## bismuth monotelluride (BiTe) (Fm-3m, cubic), +1.5% biaxial strain parallel to (001)
r2SCAN+D3(BJ) results
DOS within ~0.2 eV of EF: 0.777 states/eV per atom
average vF: 11.77 10⁵ m/s
energy relative to the unstrained structure: 6.383 meV atom⁻¹
average in-plane normal stress (+ tensile, − compressive): 1.824 GPa

## PuSn (Fm-3m, cubic)
HSE06 hybrid DFT results
remark: not the ground state
DOS within ~0.2 eV of EF: 1.963 states/eV per atom
spin polarization around the Fermi energy: 9.40 %
maximum local spin moment: 5.315 μ_B

## Ni3Si5Ta (Imm2, orthorhombic)
LAK results
DOS within ~0.2 eV of EF: 0.394 states/eV per atom

## NbSe2Te4W2 (P3m1, trigonal)
PBEsol+SOC results
DOS within ~0.2 eV of EF: 0.445 states/eV per atom

## MgOSr3 (Pm-3m, cubic)
LDA+U results
DOS within ~0.2 eV of EF: 0.808 states/eV per atom

## Pd3Y2Zn (P4/mmm, tetragonal)
HSE06 hybrid DFT results
remark: doubtful: the k-mesh, or the interpolation on it, may be too coarse
DOS within ~0.2 eV of EF: 0.494 states/eV per atom

## cubic BaFeO3 (Pm-3m), +2.4% uniaxial strain along [111], other dimensions held
DFT-LDA results
DOS within ~0.2 eV of EF: 0.256 states/eV per atom
spin polarization around the Fermi energy: -22.60 %
maximum local spin moment: 2.777 μ_B

## Al2CoFeIr2Zr2 (P-4m2, tetragonal), ε = +1.5% along [001], all other strain components zero
r2SCAN meta-GGA results
remark: doubtful: the cells may be in different spin or electronic states, so their differences needn't come from the stated change
DOS within ~0.2 eV of EF: 0.343 states/eV per atom
spin polarization around the Fermi energy: 7.00 %
maximum local spin moment: 1.427 μ_B
energy relative to the unstrained structure: 2.600 meV atom⁻¹
uniaxial stress (+ tensile, − compressive): 2.916 GPa

## Ge2MoSi4Ti2 (C222, orthorhombic), -1.5% biaxial strain parallel to (100)
r2SCAN meta-GGA results
DOS within ~0.2 eV of EF: 0.265 states/eV per atom
energy relative to the unstrained structure: 8.929 meV atom⁻¹
average in-plane normal stress (+ tensile, − compressive): -6.800 GPa

## GeSbZn (P-3m1, trigonal)
LAK results
DOS within ~0.2 eV of EF: 0.155 states/eV per atom

## Pd2Ta3 (I4/mmm, tetragonal), +3% biaxial strain parallel to (100)
AM05 results
DOS within ~0.2 eV of EF: 0.716 states/eV per atom
energy relative to the unstrained structure: 12.02 meV atom⁻¹
average in-plane normal stress (+ tensile, − compressive): 2.844 GPa

## C3Mo2NZr2 (R-3m, rhombohedral)
r2SCAN meta-GGA results
DOS within ~0.2 eV of EF: 0.362 states/eV per atom

## NiSbSn (R-3m, rhombohedral), -0.5% biaxial strain parallel to (0001)
r2SCAN meta-GGA results
DOS within ~0.2 eV of EF: 0.489 states/eV per atom
energy relative to the unstrained structure: 0.121 meV atom⁻¹
average in-plane normal stress (+ tensile, − compressive): -0.159 GPa

## Ag7Cu (Cmmm, orthorhombic)
HSE06 hybrid DFT results
DOS within ~0.2 eV of EF: 0.221 states/eV per atom

## Co2Fe6MnNi (P4mm, tetragonal)
WC results
DOS within ~0.2 eV of EF: 1.033 states/eV per atom
spin polarization around the Fermi energy: -19.67 %
maximum local spin moment: 2.714 μ_B

## Ag3La2Pd (Pmm2, orthorhombic), at the lattice parameters of La2Ag3Ni
r2SCAN+rVV10 results
DOS within ~0.2 eV of EF: 0.699 states/eV per atom

## PbPt2S3Se3 (Cm, monoclinic)
SOGGA results
DOS within ~0.2 eV of EF: 0.113 states/eV per atom

## Ru7Ti2 (Fmmm, orthorhombic), [001] axis strained uniaxially by +1.5%
OFR2 results
DOS within ~0.2 eV of EF: 1.267 states/eV per atom

## PdPtSi2 (P4mm, tetragonal), [100] axis strained uniaxially by -0.5%
SOGGA results
DOS within ~0.2 eV of EF: 0.186 states/eV per atom
average vF: 7.362 10⁵ m/s
energy relative to the unstrained structure: 0.128 meV atom⁻¹
uniaxial stress (+ tensile, − compressive): -0.530 GPa

## Ca3Pt4Y (I4/mmm, tetragonal), [001] axis strained uniaxially by +0.75%
optB88-vdW results
DOS within ~0.2 eV of EF: 0.311 states/eV per atom

## CoHfMnRh (F-43m, cubic)
LAK results
DOS within ~0.2 eV of EF: 0.249 states/eV per atom
average vF: 5.128 10⁵ m/s
spin polarization around the Fermi energy: 88.55 %
maximum local spin moment: 3.860 μ_B

## La2CoAg (P4/mmm)
MVS results
DOS within ~0.2 eV of EF: 1.019 states/eV per atom

## CuGePSe (R3m, rhombohedral)
HSE12 results
DOS within ~0.2 eV of EF: 0.012 states/eV per atom

## CuGePS (R3m, rhombohedral), shear strain of +3% between the [0001] and [1-100] directions
DFT (PBEsol) results
DOS within ~0.2 eV of EF: 0.086 states/eV per atom
energy relative to the unstrained structure: 2.029 meV atom⁻¹
τ: 1.169 GPa

## Al8Au (I4/mmm, tetragonal), +1.5% (100) biaxial strain, out-of-plane dimension fixed
WC results
DOS within ~0.2 eV of EF: 0.337 states/eV per atom

## IrSn (R-3m, rhombohedral)
LAK results
DOS within ~0.2 eV of EF: 0.504 states/eV per atom
average vF: 5.896 10⁵ m/s
ΔE (vs. P63/mmc phase): 367.8 meV atom⁻¹

## TiTaMoIr (F-43m)
WC results
DOS within ~0.2 eV of EF: 0.315 states/eV per atom
average vF: 4.048 10⁵ m/s

## Y5NiTe4 (I4/m)
WC results
DOS within ~0.2 eV of EF: 0.745 states/eV per atom

## MnSi (Pm-3m)
HSE06 hybrid DFT results
DOS within ~0.2 eV of EF: 0.645 states/eV per atom
average vF: 6.212 10⁵ m/s

## Rh4CuAl5 (P4/mmm), -1.2% biaxial strain in the (001) plane
BLYP results
remark: doubtful
DOS within ~0.2 eV of EF: 0.264 states/eV per atom

## Co4PdSc5 (P4/mmm, tetragonal)
DFT (PBEsol) results
DOS within ~0.2 eV of EF: 0.529 states/eV per atom

## CaSiZn (P-6m2, hexagonal)
HSE06 hybrid DFT results
DOS within ~0.2 eV of EF: 0.315 states/eV per atom
average vF: 5.313 10⁵ m/s